Calculations on H<sub>2</sub>O* → OH* + H* on Ru(10-15) precovered with 5.9 C<sub>2</sub>H<sub>5</sub>/nm² (periodic surface cell of 1.35 square nanometres) with rev-vdW-DF2 (remark: this method missed its lab check on clean surfaces' barriers; the layer has a lower arrangement that the search missed; the search may have missed a lower arrangement of the layer) yield a transition-state energy relative to the adsorbed reactant of 0.62 eV.